DFT-r2SCAN run on CsO8RuS2 in #148 finished: electron density of states mass = 14 m_e, effective density of conduction states at 300 K = 1.4e+21 per cm³, distance to the next conduction band of its spin = 1.40 eV, hole mass = 14 m_e, hole density of states mass = 12 m_e, effective density of valence states at 300 K = 1e+21 per cm³
DFT-r2SCAN run on Au9Cu2Pd in #123 finished: states at the Fermi level per eV per atom of its element (Pd 4d) = 0.25, states at the Fermi level per eV per atom of its element (Cu 3d) = 0.072, states at the Fermi level per eV per atom of its element (Au 5d) = 0.084
DFT-r2SCAN run on CrMg2Mn3S8 in #12 finished: field gradient Vzz (Mg) = 0.52 ×10²¹ V/m², field gradient's asymmetry (Mg) = 0.32, quadrupole coupling size (Mg) = 2.51 MHz, highest NQR line (Mg) = 0.738 MHz, field gradient Vzz (Cr) = -1.56 ×10²¹ V/m², field gradient's asymmetry (Cr) = 0.18
DFT-r2SCAN run on BaCaNi4Si2 in #187 finished: width of hyperbolic range = 0.68 eV, mean interband ε2 from 800 to 2500 nm = 12
DFT-r2SCAN run on anatase-type zirconium(IV) oxide in #141 finished: elastic constant (C11) = 333 GPa, elastic constant (C12) = 108 GPa, elastic constant (C13) = 143 GPa, elastic constant (C33) = 227 GPa, elastic constant (C44) = 18.8 GPa, elastic constant (C66) = 36.9 GPa
r2SCAN+rVV10 run on Cl6Cs2PTl in #225 finished: mean Bader charge (Cs) = 0.89 e, mean Bader charge (Tl) = 0.74 e, mean Bader charge (P) = 1.18 e, mean Bader charge (Cl) = -0.62 e
r2SCAN+rVV10 run on C17H13ClN4O in P-1 finished: volume = 10 Å³ per atom
DFT-r2SCAN run on IrPdTi in #63 finished: colour CIELAB (L*) = 81, colour CIELAB (a*) = -1, colour CIELAB (b*) = -3, colour CIELAB (C*) = 3